Calculated properties

r2SCAN+rVV10 predicts that Rb3AcPu2Te6 [C2/m] has an average volume per atom of 40.1 A^3/atom.

r²SCAN gives orthorhombic Re3B (rhenium boride) [Cmcm] (remark: elastically unstable) a theoretical density of 19.2 g/cc. Experimentally, it has a density of 19.355 g/cm³ (X-ray).

r²SCAN predicts that tetragonal Rh5SnGe (rhodium tin germanide) [P4/mmm] has a product of resistivity and electron mean free path along the least favourable axis of 10.8 ×10⁻¹⁶ Ω m².

r2SCAN+rVV10 predicts that triclinic C15H9BrN2O [P-1] has a mean Bader atomic volume of carbon of 10.1 Å³, a mean Bader atomic volume of hydrogen of 6.1 Å³, a mean Bader atomic volume of oxygen of 18.9 Å³, a mean Bader atomic volume of nitrogen of 19.7 Å³ and a mean Bader atomic volume of bromine of 34.3 Å³.

r2SCAN+rVV10 gives NbSe2Cl2 [P-1] an in-plane electron effective mass of 1.2 m_0, a conduction-band density-of-states effective mass of 3.9 m_0, an effective density of states in the conduction band at room temperature of 2e+20 cm⁻³, a splitting between the lowest and second-lowest conduction bands of 0.63 eV, a hole effective mass m_h* of 2.6 m_0 and an effective hole mass in the layer plane of 4.3 m_0.

r²SCAN predicts that tetragonal intermetallic Sc4IrZn3 [P4/mmm] has a σ_abs/V for a small spherical nanoparticle in water at λ = 400–700 nm of 18 μm²/μm³ and a σ_abs/V for a small spherical nanoparticle in water at λ = 700–1350 nm of 8.1 μm²/μm³.

r2SCAN+rVV10 predicts that monoclinic C12H10N2S2 [P2_1] has a ⟨q_Bader⟩(C) of 0.09 e, a ⟨q_Bader⟩(H) of 0.08 e, a ⟨q_Bader⟩(N) of -1.19 e and a ⟨q_Bader⟩(S) of 0.29 e.

r2SCAN shifted to the HSE06 gap gives orthorhombic PbLa3VO8 (lead lanthanum vanadium oxide) [Cmcm] a RI at 589 nm (along a) of 2.14, a n_b(589 nm) of 2.15 and a n_c(589 nm) of 2.16.

r2SCAN+U predicts that Na3MnRh3O8 [R-3m] has a conduction-band density-of-states effective mass of 2.6 m_0, an effective density of states in the conduction band at room temperature of 1.1e+20 cm⁻³, a separation between the lowest conduction band and the next one of the same spin of 0.09 eV, a hole effective mass m_h* of 4.3 m_0, a hole density-of-states effective mass of 6.6 m_0 and an effective density of states for holes at room temperature of 4.3e+20 cm⁻³.

r²SCAN gives orthorhombic intermetallic MnCu5Al6 [Immm] a magnetization of 0.16 T and a spin polarisation at the Fermi level of -20 %.

r²SCAN predicts that monoclinic intermetallic Hf2CoIrBi2 [Pm] has an average volume per atom of 20.8 A^3/atom.

r2SCAN+rVV10 predicts that trigonal Cs2BaTa6O3Br15 [P-31c] has a minimum Ta–O interatomic distance of 1.93 Å, a minimum Ta–Br interatomic distance of 2.61 Å, a minimum Ba–O interatomic distance of 2.73 Å and a minimum Cs–Br interatomic distance of 3.61 Å.

r2SCAN+U+rVV10 predicts that trigonal Rb3HgMn2Cl9 (rubidium mercury manganese chloride) [P-3m1] has an effective mass of conduction electrons within the a–b plane of 0.35 m_0 and an effective mass of electrons along the crystallographic c axis of 0.49 m_0.

r²SCAN predicts that CaFe6Ge6 [P6/mmm] has an elastic stiffness constant C11 of 228 GPa, an elastic stiffness constant C12 of 61.8 GPa, an elastic stiffness constant C13 of 49.5 GPa, an elastic stiffness constant C33 of 315 GPa and an elastic stiffness constant C44 of 67.5 GPa.

HSE gives Sc2VO5 [Pna21] a calculated E_gap of 2.42 eV.

r2SCAN+rVV10 predicts that C8H16N2O8S2 [P21/c] has an electric field gradient V_zz at N of -2.10 ×10²¹ V/m², an electric field gradient asymmetry η at the nitrogen nucleus of 0.86, a magnitude of the N quadrupole coupling constant of 1.04 MHz, a highest N NQR frequency of 1.00 MHz, an electric field gradient V_zz at S of 4.63 ×10²¹ V/m² and an electric field gradient asymmetry η at the sulfur nucleus of 0.19.